Computed values

Within r2SCAN+rVV10, I6 Li1 Sc2 (P-31m) is found to have an energy change ΔE on giving off solid I of 1.97 eV per atom and a mass of iodine liberated in step 1 relative to initial sample mass of 73.9 %.
vacancy-ordered double perovskite Cs2TiI6 was studied in r2SCAN+rVV10, where its energy change ΔE on giving off solid I equals 0.70 eV per atom and its mass of iodine liberated in step 1 relative to initial sample mass equals 11.8 %.
Within r2SCAN+rVV10, Cs2ZrI6 (Fm-3m) is found to have an energy change ΔE on giving off solid I of 1.42 eV per atom and a mass of iodine liberated in step 1 relative to initial sample mass of 11.3 %.
Within r2SCAN+D4, ThTeI2 (Pnma) (remark: the crystal is unstable) is found to have an energy change ΔE on giving off solid I of -0.23 eV per atom.
I1 La1 Te1 (Pnma) was studied in r2SCAN+D4 (remark: the crystal is unstable), where its energy change ΔE on giving off solid I equals 1.60 eV per atom.
BaCaI3 (Cmc21) was studied in r2SCAN+rVV10 (remark: the crystal is unstable), where its energy change ΔE on giving off solid I equals 2.34 eV per atom.